Crystal; Case; Method; Remark; Result
OH-terminated α-cristobalite SiO2(101) with 4.9 single Si-OH groups per nm²; "band of the O-H stretch of OH bonded to Si (the higher in wavenumber of 2 such; one mode per cell) at the reacting site after the step O-HfCl3* + Me2NNH2 → O-HfCl2(NHNMe2)* + HCl (earlier: HfCl4 binds at O-H and loses Cl as HCl), supercell cross-section 1.6 nm²"; rev-vdW-DF2; "not checked against measurements; the product may have lower forms"; infrared intensity per cell for polarization perpendicular to the surface 35 km/mol
pristine hexagonal La2O3(0001); "band of the rock of CH3 bonded to N (mixed with the N-C stretch of CH3 bonded to N; the highest in wavenumber of 4 such; one mode per cell) at the reacting site after the step SiMe3(NMe2) → SiMe3* + NMe2*, supercell cross-section 1.2 nm²"; PBEsol; "not checked against measurements; the product may have lower forms; rough, from few k-points"; IR band intensity per simulation cell (sum over both field directions parallel to the surface) 17 km/mol
bare Ir(111); band of the C-H stretch of CH bonded to two C and Co (5 modes per cell) at the reacting site after the step CoCp(CO)2 → Co(C5H5)(CO)* + CO*, 1.0 nm² cell; PBEsol; "not checked against measurements; the product may have lower forms"; infrared intensity per cell for polarization perpendicular to the surface 0.4 km/mol
amorphous InGaZnO4 with 6.9 OH/nm²; "band of the Hf-O stretch of OH bonded to Hf and In (mixed with the bend of OH bonded to Ga and In; one mode per cell) at the reacting site before the step O-H* + O-HfCl3* → (O)2HfCl2* + HCl (earlier: HfCl4 binds at O-H and loses Cl as HCl), supercell cross-section 1.2 nm²"; rev-vdW-DF2; "not checked against measurements; one small patch, and a learned potential made the glass"; infrared intensity per cell for polarization perpendicular to the surface 4.9 km/mol
HfO2(-111) (monoclinic, hydroxylated, terminal OH 2.3/nm², bridging OH 2.3/nm²); "band of the bend of OH bonded to two Hf (the lower in wavenumber of 2 such; 2 modes per cell) at the reacting site before the step O-H* + SiH3(NSi2H6) → O-SiH3* + disilazane, supercell cross-section 1.3 nm²"; PBEsol; not checked against measurements; infrared intensity per cell for polarization perpendicular to the surface 43 km/mol
pristine Ru(0001) slab; "band of the C-H stretch of CH2 bonded to three Ru (the lower in wavenumber of 2 such; one mode per cell) at the reacting site after the step Me* → CH2* + H* (earlier: Me is adsorbed alone), supercell cross-section 1.0 nm²"; PBEsol; "not checked against measurements; the product may have lower forms"; infrared intensity per cell for polarization perpendicular to the surface 0.2 km/mol
hydroxylated (0001) surface of α-Al2O3 at a bridging OH coverage of 15.3 nm⁻²; band of the symmetric Si-C stretch of CH3 bonded to Si (one mode per cell) at the reacting site after the step O-H* + SiMe2(NMe2)2 → O-SiMe2(NMe2)* + HNMe2, supercell cross-section 1.4 nm²; PBEsol; "not checked against measurements; the product may have lower forms; rough, from few k-points"; IR band intensity per simulation cell (sum over both field directions parallel to the surface) 120 km/mol
(0001)-oriented β-Si3N4 with 6.0 NH2 and 6.0 NH surface species per nm²; "band of the antisymmetric deformation of CH3 bonded to C (mixed with the antisymmetric deformation of CH3 bonded to N; 3 modes per cell) at the reacting site before the step N-Hf(NH2)(NEtMe)2* + NH3 → N-Hf(NH2)2(NEtMe)* + HNEtMe (earlier: Hf(NEtMe)4 binds at N-H and loses NEtMe as HNEtMe, then NH3 replaces the grafted group's NEtMe with NH2, releasing HNEtMe), supercell cross-section 1.5 nm²"; PBEsol; not checked against measurements; infrared intensity per cell for polarization perpendicular to the surface 8.3 km/mol
Si(100)-(2×1), with one H on each dimer atom; band of the antisymmetric stretch of H bonded to Ru and Si (one mode per cell) at the reacting site after the step Si-H* + Ru(EtCp)(dmpd) → Si-Ru(EtCp)* + Hdmpd (dmpd = 2,4-dimethylpentadienyl), 1.2 nm² cell; PBEsol; "not checked against measurements; the product may have lower forms; rough, from few k-points"; IR band intensity per simulation cell (sum over both field directions parallel to the surface) 4.3 km/mol
bare Mo(110); "band of the rock of CH2 bonded to two Mo and N (mixed with the twist of CH2 bonded to two Mo and N; one mode per cell) at the reacting site after the step NMe2* → MeN=CH2* + H* (earlier: NMe2 is adsorbed alone), 1.1 nm² cell"; PBEsol; "not checked against measurements; the product may have lower forms"; infrared intensity per cell for polarization perpendicular to the surface 1.0 km/mol
H/Ge(110) (H-capped everywhere but the reacting site); band of the bend of GeH bonded to three Ge (4 modes per cell) beside the reacting site before the step BH3(g) → BH2* + H* (at two bonded surface atoms (bare Ge and bare Ge)), supercell cross-section 1.4 nm²; r2SCAN+rVV10; not checked against measurements; infrared intensity per cell for polarization perpendicular to the surface 2.4 km/mol
Si0.5Ge0.5(100), dimers OH-terminated on Si and H-terminated on Ge, alternating sides along the row; "band of the antisymmetric C-H stretch of CH3 bonded to N (the lower in wavenumber of 2 such; 8 modes per cell) at the reacting site after the step O-H* + Hf(NMe2)4 → O-Hf(NMe2)3* + HNMe2, supercell cross-section 1.2 nm²"; rev-vdW-DF2; "not checked against measurements; one random arrangement of the alloy; the product may have lower forms"; infrared intensity per cell for polarization perpendicular to the surface 170 km/mol